DFT results

Within DFT (r2SCAN), Y₂Pd₃Ge₄ in Cmce is found to have a volume of 18.0 Å³ per atom. SrRhSn₂ in Cmcm was studied in DFT (r2SCAN), where its volume equals 25.8 Å³ per atom.